First-principles data

Within HSE06 (relaxed in HSE06), interstitial H in amorphous In-Ga-Zn oxide (In:Ga:Zn = 5:1:3) (168-atom sample no. 4) (remark: a learned potential made the glass; the activation energy is too high, to judge by measurements) is found to have a percolation threshold energy for long-range hopping above the most stable site, charge state +1 of 1.19 eV.